DFT results

Within r2SCAN, a Ga atom (bonded to 5 O; 3.43 Å from the defect) at an O vacancy (charge 0; the missing O was bonded to 3 In; nearest metals In at 1.9 Å, In at 2.0 Å, In at 2.1 Å, Zn at 2.9 Å and Ga at 3.4 Å) in amorphous InGaZnO4 (cooled at 3 K/ps) (remark: not checked against measurements; a learned potential made the glass; with the core hole its sign may differ) is found to have an initial-state Ga 1s core-level shift (CLS) from the mean Ga binding energy in the defect-free film of 0.28 eV and an initial-state contribution to the Ga 1s binding energy shift, referenced to the same atom with no defect present of 0.05 eV.